Calculations on a Zn atom (bonded to 4 O; 2.81 Å from the defect) at an O vacancy (charge 0; the missing O was bonded to 3 Ga; nearest metals Ga at 1.6 Å, Ga at 1.7 Å, Ga at 2.1 Å, Zn at 2.8 Å and Ga at 3.0 Å) in amorphous Ga-Zn-O with Ga:Zn = 5:1 with HSE06 on r2SCAN geometries (remark: such values missed their lab check; a learned potential made the glass) yield a quadrupole coupling C_Q of ⁶⁷Zn of 17.3 MHz.

Calculations on a Zn atom (bonded to 4 O; 3.27 Å from the defect) at an O vacancy holding one H (charge -1; as H on metal; the missing O was bonded to 1 Ga and 3 Zn; nearest metals Zn at 1.7 Å, Ga at 1.8 Å, Zn at 2.1 Å, Zn at 2.1 Å and Ga at 3.4 Å) in non-crystalline In–Ga–Zn oxide with [In]:[Ga]:[Zn] = 1:3:6 with HSE06 on r2SCAN geometries (remark: such values missed their lab check; a learned potential made the glass; it may ionize in a larger cell; metals trap two of the electrons, and in HSE06 such forms are almost never as stable as charge +1) yield a quadrupole coupling C_Q of ⁶⁷Zn of -18.9 MHz.